First-principles data

We ran r2SCAN on PdPt2Sn4 in R-3m and found that its T_c (μ* = 0.10) is 0.42 K and its T_c (μ* = 0.16) is 0.00 K.
We ran r2SCAN on Zr2Al4C5 in R-3m and found that its T_c (μ* = 0.10) is 0.10 K and its T_c (μ* = 0.16) is 0.00 K.
We ran r2SCAN on YPtIn in P-62m and found that its T_c (μ* = 0.10) is 3.8 K and its T_c (μ* = 0.16) is 1.8 K.
We ran PBEsol+SOC on ZrTaN in P4/nmm and found that its T_c (μ* = 0.10) is 2.1 K and its T_c (μ* = 0.16) is 0.54 K.
When Y2Ru in I4/mcm is calculated with r2SCAN, the T_c (μ* = 0.10) is 0.33 K and the T_c (μ* = 0.16) is 0.00 K.
When B2 PdCu is calculated with r2SCAN, the T_c (μ* = 0.10) is 0.00 K and the T_c (μ* = 0.16) is 0.00 K.
When LaMg2Sb2 in P-3m1 is calculated with PBEsol+SOC, the T_c (μ* = 0.10) is 0.15 K and the T_c (μ* = 0.16) is 0.00 K.
We ran r2SCAN on ScTe4 in P4/mcc and found that its T_c (μ* = 0.10) is 2.9 K and its T_c (μ* = 0.16) is 1.3 K.